Simulation summary

SrNiZnGa (R3m) by revTPSS (remark: doubtful: it includes the strain energy of another functional's geometry) => ΔEf -0.27 eV per atom
TiTe (Pnma, #62) by optB86b-vdW => ΔEf -0.71 eV per atom
MnCo4Cd2In (Pmmm, #47) by PBEsol => ΔEf 0.27 eV per atom
CaZnAgGa (F-43m, #216) by MS0 => ΔEf -0.18 eV per atom
AuAgSn (P4/nmm, #129) by AM05 => ΔEf -0.13 eV per atom
Ag2SiSeTe2 (Cmc21, #36) by LDA (remark: doubtful: it includes the strain energy of another functional's geometry) => ΔEf -0.03 eV per atom
NaInTe2 (P-3m1, #164) by BEEF-vdW => ΔEf -0.54 eV per atom
pyrochlore Ca2Ta2O7 by PBEsol => ΔEf -3.10 eV per atom
Ti3Zn2Ge (P4/mmm, #123) by r2SCAN => ΔEf -0.31 eV per atom
MnPt3Ga2 (P-3m1, #164) by r2SCAN (remark: not the ground state) => ΔEf -0.65 eV per atom
Hf4C (Pm-3m) by MS-PBEl => ΔEf -0.27 eV per atom
CaScLi2Ga2 (P-3m1, #164) by r2SCAN => ΔEf -0.38 eV per atom
Rb2InBiIBr5 (P1, #1) by PET-OMat-S (machine-learned potential) => ΔEf -1.26 eV per atom
NaPSSe2 (Immm, #71) by r2SCAN+SOC => ΔEf -0.52 eV per atom
Ti6PtIn (Pm-3) by rSCAN => ΔEf -0.42 eV per atom
AgInC4N4 (P-43m, #215) by PBEsol => ΔEf 0.56 eV per atom
SrIn5 (F-43m, #216) by LDA => ΔEf -0.21 eV per atom
Zr4S3SeTe4 (P3m1, #156) by rVV10 => ΔEf -1.21 eV per atom
MgNiPd2 (P4/mmm, #123) by HSE06 => ΔEf -0.42 eV per atom
BaSrCoNiO6 (F-43m, #216) by r2SCAN (remark: doubtful) => ΔEf -1.81 eV per atom
Sc4YN5 (Immm, #71) by PBEsol => ΔEf -2.01 eV per atom
Mg4ZnCd3In4 (P-43m) by PET-OMAD-S (machine-learned potential) => ΔEf -0.03 eV per atom
KGeTaO5 (C2/c, #15) by PBEsol => ΔEf -2.34 eV per atom
HfV2C2 (R-3m) by PBEsol => ΔEf -0.61 eV per atom